{"compound": "Cu(110) on top of NbSb₂(201̄)", "method": "r2SCAN+rVV10", "work per unit area to separate the interface into two free surfaces [J/m^2]": 2.24, "minimum distance across the interface d_min [angstrom]": 2.47, "Φ(Cu) − Φ(NbSb₂) [eV]": -0.282}
{"compound": "HfS₂(0001) on top of V₂O₅(001)", "method": "r2SCAN+rVV10", "work per unit area to separate the interface into two free surfaces [J/m^2]": 0.200, "minimum distance across the interface d_min [angstrom]": 3.12, "interface dipole Δ [eV]": -0.739}
{"compound": "ScF₃(110) on top of MoSe₂(0001)", "method": "r2SCAN+rVV10", "work per unit area to separate the interface into two free surfaces [J/m^2]": 0.120, "minimum distance across the interface d_min [angstrom]": 3.20, "interface dipole Δ [eV]": -0.0488}
{"compound": "Hf(101̄0) on top of B₆P(101̄1)", "method": "r2SCAN+rVV10", "remark": "this method failed a lab check: work of separation", "work per unit area to separate the interface into two free surfaces [J/m^2]": 4.65}
{"compound": "Si(110) on top of BaSiN₂(010)", "method": "r2SCAN+rVV10", "work per unit area to separate the interface into two free surfaces [J/m^2]": 0.523, "minimum distance across the interface d_min [angstrom]": 3.59, "interface dipole Δ [eV]": 3.18}
{"compound": "TaN(112̄0) [P6̄m2] on top of ZnO(112̄0)", "method": "r2SCAN+rVV10", "remark": "this method failed a lab check: work of separation", "work per unit area to separate the interface into two free surfaces [J/m^2]": 2.71}
{"compound": "Ag(111) on Sr-ended SrHfO3(101) (orthorhombic perovskite structure)", "method": "r2SCAN+rVV10", "remark": "this method failed a lab check: a work of adhesion's change between two substrates", "reversible work per unit area to separate the interface into two free surfaces [J/m^2]": 0.720, "effective work of adhesion min(W_sep, 2γ_metal) [J/m^2]": 0.720, "contact angle θ [deg]": 115}
{"compound": "AlN(112̄0) on top of Rb₂PtC₂(101̄0)", "method": "r2SCAN+rVV10", "work per unit area to separate the interface into two free surfaces [J/m^2]": 0.342, "minimum distance across the interface d_min [angstrom]": 3.05, "interface dipole Δ [eV]": 1.29}